- P on Si's site with added H near the interface of Al2O3 on Si(001), 3.2 Å into the Si from interface 1, the upper (001) face of Si against Al2O3: DFT-HSE06 (remark: one site in one model; the passivant doesn't stay bonded at the defect; this method missed its lab check) ε(+2/0) − E_VBM, Si 0.09 eV
- Ge-doped InGaZnO4 (R3m, 25% of Zn sites substituted, 3.1×10²¹ cm⁻³), Ga and Zn ordered into separate layers, periodic C_1h impurity centers in the neutral charge state, lattice vectors from r2SCAN before doping, SOC off: DFT-r2SCAN (remark: not checked against measurements; the host is distorted throughout the cell; one dopant per cell can't show mixed charge states) no. of free carriers per dopant (host conduction or valence band) 0.00
- HfO2 (Pca21), W on Hf's site, net spin 3 μB at charge -1 and 2 μB at charge -2: DFT-r2SCAN (remark: one charge is never the lowest (negative U); this method missed its lab check) (−/2−) thermodynamic transition level above the valence band edge 4.33 eV, (−/2−) thermodynamic transition level below the conduction band edge 0.61 eV
- amorphous InGaZnO4 (cooled at 3 K/ps), In atom (neighbours O at 2.08, 2.11, 2.11, 2.16, 2.23 and 2.35 Å; nearest metal In at 3.20 Å; 3.78 Å from the defect) at an O vacancy holding one H (charge 0; as H on metal; the missing O was bonded to 1 In and 2 Ga; nearest metals Ga at 1.8 Å, Ga at 2.2 Å, In at 2.4 Å, In at 3.2 Å and In at 3.7 Å): LAK on r2SCAN geometries (remark: not checked against measurements; a learned potential made the glass; it may ionize in a larger cell; the isotropic part lacks core polarization; this form is never the stable one in HSE06) isotropic part of the ¹¹⁵In hyperfine tensor 68.6 MHz, principal hyperfine parameter A_ii of ¹¹⁵In (smallest in magnitude) 67.4 MHz, middle eigenvalue of the In-115 hyperfine matrix (ordered by magnitude) 67.6 MHz, ¹¹⁵In A-tensor principal value (largest by absolute value) 70.7 MHz